crystal; system; functional; remark; ΔE_des of the etch product [eV]
α-AlF3(01-12) at its sixfold site; reaction Al(SCH3)2* + F* → Al vacancy + AlF(SCH3)2(g) at a top Al atom (originally bonded to 6 F), 1.92 nm² cell; r2SCAN+rVV10; not checked against measurements; 5.74
amorphous ZrF4 (a-ZrF4); reaction ZrI* + 3 F* → Zr vacancy + ZrF3I(g) at a top Zr atom (originally bonded to 6 F), 1.39 nm² cell; ωB97M-V//r2SCAN+rVV10; "not checked against measurements; one site of one small amorphous model"; 2.89